Computed values

r²SCAN predicts that Ta substituting for Y in YSc4O [Cmcm] (1 in 4) has a unit-cell parameter a of 4.997 angstrom, a cell length b of 15.33 angstrom, a cell parameter along the c axis of 6.377 angstrom, a doped-site bond distance d_avg, averaged over the 11 nearest neighbours of 3.144 angstrom and a lattice volume change on a per-atom basis of -3.436 %. r2SCAN+D3(BJ) gives a cadmium-for-vanadium substitution (Cd_V) in Cl6TiV [C2/m] (substituted fraction x = 1/4) a unit-cell parameter a of 6.149 angstrom, a cell length b of 10.64 angstrom, a cell parameter along the c axis of 6.010 angstrom, a doped-site bond distance d_avg, averaged over the 6 nearest neighbours of 2.627 angstrom and a lattice volume change on a per-atom basis of 2.442 %.